Simulation summary

compound; symmetry; functional; E_form [eV atom⁻¹]
Ni₂PdCo₃; P2/m; DFT-PBEsol; 0.1
AuAgCs₂Se₂; P6̄m2; vdW-DF3-opt1; -0.7
Co₃PdSiGe₃; Cm; DFT-HSE06; -0.1
Ta₈Te₃; R3̄m; optPBE-vdW; 0.4
ordered W₀.₅Mo₀.₅Se₂; Amm2; SevenNet-0+D3(BJ) (machine-learned potential); -0.7
Bi₂CaLi₂Na₂; R3̄m; DFT-PBEsol; -0.6
BiInRb₂Cl₆; R3; DFT-HSE06; -1.4
GaScY₆N₈; P2/m; DFT-r2SCAN; -1.7
YIn₃Sc₂N₆; P3m1; MACE-MPA-0 (machine-learned potential); -0.8
Ag₅Ti; P4/mmm; DFT-PBEsol; 0.0
CoPtPdTe₆; P312; DFT-PBEsol; -0.3
InGaO₃; P2/m; DFT-PBEsol; -1.5